First-principles data

Formula & Symmetry & System & Method & Remark & Electron affinity [eV] \\
\hline
SnZrO$_{3}$ & R$\bar{3}$, No. 148 & freestanding sheet, layer count 1 & TASK & - & 1.79 \\
Cs$_{2}$SnZn$_{2}$Te$_{4}$ (010) & C2/m, No. 12 & 6.7 Å thick film & vdW-DF3-opt1 & - & 1.97 \\
Zn$_{2}$Ge$_{3}$O$_{8}$ (100) & C2/m, No. 12 & 9.6 Å thick film & GGA-PBEsol & - & 4.00 \\
CsMnBr$_{3}$ (cesium manganese bromide) & P6$_{3}$/mmc, No. 194 & (10$\bar{1}$0) surface, 19.6 Å thick film & GGA-PBEsol & not the ground state & 3.48 \\
BeTl$_{2}$SiTe$_{4}$ & - & (100) surface slab, thickness t ≈ 8 Å (ordered-cell indices), Se substitution at the outermost Te sites & BEEF-vdW & - & 5.11 \\
double perovskite La$_{2}$ZnPtO$_{6}$ (010) & - & 11.4 Å thick film & r²SCAN+D3(BJ) & - & 4.59 \\
Zn2GaPN4 & I-4 & (100) surface, 8.9 Å film & HSEsol & - & 5.14 \\
RbMgSbBr$_{6}$ (11$\bar{2}$0) & P312, No. 149 & 7.1 Å thick film & SOGGA & - & 3.60 \\
MgSn4Te5 & R-3m & (11-20) surface, 6.6 Å film & HSE & - & 4.43 \\
EuAgSeF & P4/nmm & (101) surface, 11.1 Å film & HISS & doubtful & 3.59 \\
MgZrN$_{2}$ (101) & I4$_{1}$/amd, No. 141 & 8.0 Å thick film & HISS & - & 2.06 \\
ordered Ga$_{0.4}$Al$_{0.6}$P (100) & C2, No. 5 & 4.3 Å thick film & HSE03 & - & 4.43 \\
CaSnO$_{3}$ (calcium stannate) & Pnma, No. 62 & (100) surface, 8.5 Å thick film & r²SCAN & - & 4.37 \\
SnZnSSe & - & freestanding sheet & r²SCAN+rVV10 & doubtful & 3.84 \\
ordered In$_{0.6}$Al$_{0.4}$Sb (11$\bar{2}$0) & R3m, No. 160 & 4.5 Å thick film & r²SCAN & - & 3.69 \\
Cd$_{6}$S$_{2}$Se$_{3}$Te (10$\bar{1}$0) & P31m, No. 157 & 6.4 Å thick film & HSE & - & 3.61 \\
Li$_{2}$HfCl$_{6}$ (lithium hafnium chloride) & R$\bar{3}$, No. 148 & freestanding sheet, layer count 1 & vdW-DF2 & - & 4.15 \\
LaScNiS$_{3}$ (010) & P2$_{1}$/m, No. 11 & 3.7 Å thick film & r²SCAN+rVV10 & - & 3.12 \\
HfSnPtS6 & P312 & sheet, 2 layers & LDA & - & 5.29 \\
SrMgSn (001) & Pnma, No. 62 & 17.5 Å thick film & r²SCAN & - & 2.12 \\
PbVO$_{3}$Cl (001) & Pnma, No. 62 & 10.7 Å thick film & TM & - & 5.30 \\
CaZnTeO$_{5}$ (110) & C2/c, No. 15 & 10.1 Å thick film & HISS+SOC & - & 2.99 \\
CsTiO$_{6}$I (11$\bar{2}$0) & P312, No. 149 & 5.2 Å thick film & GGA-PBEsol & - & 4.71 \\
Sc$_{2}$S$_{3}$ (scandium(III) sulfide) & R$\bar{3}$c, No. 167 & (10$\bar{1}$0) surface, 3.7 Å thick film & r²SCAN & - & 3.93 \\
Cu$_{2}$SnCl$_{6}$ & - & freestanding sheet & r²SCAN & - & 5.03 \\
MgHg4STe4 & I-4m2 & (100) surface, 4.5 Å film & SG4 & - & 4.20 \\
2H-YCuO$_{2}$ (11$\bar{2}$0) & - & 5.3 Å thick film & LDA & - & 2.37 \\
SnPt$_{3}$S$_{8}$ & - & freestanding sheet & TASK & - & 4.51 \\
KMnVF$_{6}$ (11$\bar{2}$0) & P312, No. 149 & 10.9 Å thick film & HSE & - & 3.35 \\
ordered Mg$_{0.2}$Cd$_{0.4}$Zn$_{0.4}$Se (11$\bar{2}$0) & R3m, No. 160 & 4.1 Å thick film & optPBE-vdW & - & 3.87 \\
calcium carbonate-IIIb (100) & P$\bar{1}$, No. 2 & 8.7 Å thick film & LDA & - & 1.32 \\
VNICl$_{3}$ & - & freestanding sheet & LAK & - & 5.44 \\